| formula | case | method | remark | result |
|---|---|---|---|---|
| CF3 adsorbed on Si(100)-(2×1), with one OH and one H on each dimer, and every OH on the same side of the row | coverage 0.85 per nm², intact | HSE06-D3//r2SCAN+rVV10 | not checked against measurements; at best metastable, as a reacted form is lower in r2SCAN+rVV10; a bond of the surface opens | energy of adsorption, negative when adsorption is favorable -0.83 eV |
| C₂H₄ on hydroxylated monoclinic ZrO₂(-111) with 4.5 bridging OH per nm² | adsorbed without dissociation, 0.75/nm² | rev-vdW-DF2//r2SCAN+rVV10 | not checked against measurements | energy of adsorption, negative when adsorption is favorable -0.45 eV |
| Al(CH3CH(CH2)CH3)2(iPr-amd) adsorbed on Al/Co-terminated CoAl(110) | iPr-amd: N,N'-diisopropylacetamidinate | RPBE//rev-vdW-DF2 | the same calculation in rev-vdW-DF2 missed its lab check | Ead (negative = bound) 1.91 eV; formation energy w.r.t. Al(s) + CH₄(g) + NH₃(g) + H₂(g) 15.72 eV |
| α-cristobalite SiO₂(101) (4.9 single silanols per nm²) with adsorbed CN | adsorbed without dissociation, 0.61/nm² | rev-vdW-DF2//r2SCAN+rVV10 | the same calculation in r2SCAN+rVV10 missed its lab check; at best metastable, as a reacted form is lower in r2SCAN+rVV10 | energy of adsorption, negative when adsorption is favorable -0.61 eV |